First-principles data

We ran DD-PBE0 on HSE06 geometries on Fe on Ga's site next to Sc on Ga's site in wurtzite GaN in P63mc (charge +1, spin 2, about C1 symmetry, nucleus: Ga with 4 N at 1.93 to 2.00 Å, 3.18 Å from the atom with the most spin) (remark: the isotropic part lacks core polarization) and found that its ⁶⁹Ga isotropic hyperfine coupling is 16.4 MHz and its anisotropic part (A∥ − a_iso)/2 of the ⁶⁹Ga hyperfine interaction is 1.59 MHz. When a defect pair of O-site S and a missing Ga atom (S(O)–V(Ga)) in beta-gallium sesquioxide (charge 0, spin 1/2, on the Ga site with 4 O at a mean 1.84 Å and the O site with 3 Ga at a mean 1.87 Å, about C1 symmetry, nucleus: Ga with 6 O at 1.93 to 2.05 Å, 3.08 Å from the atom with the most spin) is calculated with HSE06 (remark: a lower, rearranged state exists; the isotropic part lacks core polarization), the ⁶⁹Ga isotropic hyperfine coupling is 37.1 MHz and the anisotropic part (A∥ − a_iso)/2 of the ⁶⁹Ga hyperfine interaction is 2.26 MHz. We ran PBEsol on HSE06 geometries on a defect pair of As-site Se and a missing Ga atom (Se(As)–V(Ga)) in ZB gallium monoarsenide (charge -1, spin 1/2, about Cs symmetry, nucleus: Ga with 4 As at 2.46 to 2.50 Å, 2.47 Å from the atom with the most spin, mean of 2 alike) (remark: probably depends on the cell's size; the isotropic part lacks core polarization) and found that its ⁶⁹Ga isotropic hyperfine coupling is 33.8 MHz and its anisotropic part (A∥ − a_iso)/2 of the ⁶⁹Ga hyperfine interaction is 8.04 MHz.